1. H-passivated Si(001)-(2×1), reaction Si2H6(g) + H* → SiH3* + SiH4(g) (exchange with a surface group; the two bonds swap partners) at a surface Ge atom next to Ge, lateral cell area of 2.36 nm²: RPBE//r2SCAN+rVV10 (remark: not checked against measurements) E_ads before reaction (negative = bound) 0.40 eV, reaction energy ΔE, separated reactants → separated products -0.22 eV, reaction energy to the adsorbed product state, referenced to the separated reactants, before desorption -0.04 eV, ΔE_des of the gaseous product -0.18 eV